DFT results

According to r2SCAN meta-GGA, orthorhombic Tl2IrSbO8 [Cmmm, orthorhombic] has a volumetric mass density of 9.030 g/cc, an average distance from each atom to its closest neighbor of 2.005 Å, a length of lattice vector a of 6.832 Å, a lattice parameter b of 7.096 Å, a c of 6.454 Å and an average Sb-site bond length (6 nearest neighbors) of 2.015 Å.

According to r2SCAN meta-GGA, orthorhombic Pb2ZnBeAs4 [Ama2, orthorhombic] has a computed band-gap energy of 0.00 eV.